Computed values

| compound | space group | system | method | remark | net magnetic moment [μB/atom] |
|---|---|---|---|---|---|
| FeNiSe4(010) surface | P2_1/c, No. 14 | 11.6 Å thick | BEEF-vdW | - | 0.0 |
| Sr2Mn3As2O2(100) surface | I4/mmm, No. 139 | 3.9 Å thick | HSE06 | - | 1.5 |
| MnMoPtNi | Pmmm, No. 47 | - | WC | doubtful | 0.3 |
| RbCrSe2 | P-3m1, No. 164 | - | mBEEF | - | 0.8 |
| Nb5Cr4Fe | P4/mmm, No. 123 | - | PBEsol | - | 0.0 |
| GdNi4As2 | P42/mnm | (100) surface, 14.4 Å film | r2SCAN | - | 1.1 |
| MnFe4(010) surface | Fmmm, No. 69 | 5.9 Å thick | r2SCAN | doubtful | 2.6 |
| MnAl | Pm-3m | (110) surface, 18.5 Å film | r2SCAN | - | 1.7 |
| RuCoCuAl | F-43m, No. 216 | - | HSE06 | - | 0.5 |
| Fe4NiAl5(110) surface | P4/mmm, No. 123 | 6.1 Å thick | BEEF-vdW | - | 0.6 |
| FePtCu | Imm2 | - | PBEsol | - | 1.1 |
| uranium dibismuthide (UBi2) | P4/nmm, No. 129 | - | r2SCAN | not the ground state | 0.8 |
| HfZrCoSi2 | I-4m2 | (100) surface, 3.8 Å film | r2SCAN | - | 0.2 |
| GdPd2In | Fm-3m | - | PBEsol | - | 1.8 |
| Co3PdNi(001) surface | Cmcm, No. 63 | 4.0 Å thick | r2SCAN | - | 1.4 |
| Nb2VSe4 | C2/m | - | HSE06 | not the ground state | 0.3 |
| CsCrSe2 | R-3m | (11-20) surface, 5.8 Å film | r²SCAN+rVV10 | - | 0.8 |
| Ru2CoNi2Al5(110) surface | P4/mmm, No. 123 | 8.3 Å thick | HSE06 | - | 0.1 |
| Ti3Mn4Cr | Im-3m, No. 229 | - | optB88-vdW | - | 0.1 |
| Rb3Mn2Br7(100) surface | I4/mmm, No. 139 | 7.9 Å thick | HLE16 | not the ground state | 0.8 |
| FrRuF6 | R-3m, No. 166 | - | HSE06 | - | 0.4 |
| CoPd | - | (10-10) film, about 9 Å thick ({211} on the underlying cubic axes), with Cu for the outermost Pd | HSE06 | - | 1.1 |
| Rb2NaRuF6 | Fm-3m | (110) surface, 12.0 Å film | BEEF-vdW | - | 0.1 |
| TiMn2Ga3 | Cmmm | (100) surface, 5.7 Å film | PBEsol | doubtful | 0.8 |